According to r2SCAN, NiSi4P4 (space group P1) has a shear modulus of 68.1 GPa, a Young's modulus of 166 GPa, a Poisson ratio of 0.22, a density of 3.22 g/cm³, a hydrostatic bulk modulus of 97.3 GPa and a universal anisotropy index of 0.53.
According to r2SCAN, ZrNiBN (space group P4/nmm) has a states at the Fermi level per eV per atom of its element (Zr 4d) of 0.48, a states at the Fermi level per eV per atom of its element (Ni 3d) of 0.61, a states at the Fermi level per eV per atom of its element (B 2p) of 0.14 and a states at the Fermi level per eV per atom of its element (N 2p) of 0.092.